DFT results

crystal; case; theory; remark; isotropic ⁷³Ge hyperfine constant [MHz]; ⁷³Ge anisotropic hf coupling A_aniso (A∥ = A_iso + 2A_aniso) [MHz]
diamond-cubic germanium; (v_Ge + P_Ge) complex, at the measured lattice, charge 0, spin 1/2, about Cs symmetry, nucleus: Ge with 4 Ge at 2.44 to 2.49 Å, 5.86 Å from the atom with the most spin, mean of 2 alike; DD-PBE0 on HSE06 geometries; "probably depends on the cell's size; sensitive to the k-mesh; rough, as it's sensitive to the k-mesh; the isotropic part lacks core polarization"; -8.28; -2.08